Calculated properties

GFN1-xTB (tight binding) run on Ir-Ni-Pt compound Ir16NiPt (C2/m, monoclinic) finished: atomic volume = 15.3 Å3/atom
r²SCAN run on tantalum niobium selenide TaNb3Se8 (P-3m1, trigonal) finished: mean density of states in a window of roughly ±0.4 eV centred on E_F = 0.528 states/eV per atom
r²SCAN+D3(BJ) run on GaAlCa2As2O2 (Cm, monoclinic) finished: hole eff. mass (directional harmonic avg.) = 0.286 m_0
r²SCAN run on CaYRhGa (Amm2), (010) surface, 8.1 Å film finished: ⟨d_NN⟩ = 2.687 Å, slab thickness d between the centres of the outermost atoms = 6.452 Å, shortest interatomic distance d_min = 2.431 Å